Task: estimate the r²SCAN result for Nb6MoPd (space group Pmmm).
Answer: density 9.115 g/cm³ and mean distance to the nearest neighbour 2.808 Å